{"compound": "LiInS2", "space_group": "Pna21", "method": "DFT (r2SCAN)", "mean on-site interatomic force constant (IFC) for Li [N/m]": 46, "mean on-site interatomic force constant (IFC) for In [N/m]": 167, "mean on-site interatomic force constant (IFC) for S [N/m]": 124}